- rutile SnO<sub>2</sub>(110), initially clean, with 9.3 adsorbed H per nm², in-plane supercell area: 1.29 nm2: r2SCAN+rVV10 (remark: a rebuilt layer, which a real surface needn't reach; from a provisional projection; sensitive to the slab's thickness) mean ICOHP of the intact O–Sn back bonds before modification, for surface O bonded to 1 H of the added atoms -5.49 eV, ⟨ICOHP⟩ of intact O–Sn backbonds, after modification, surface O with 1 added H -3.94 eV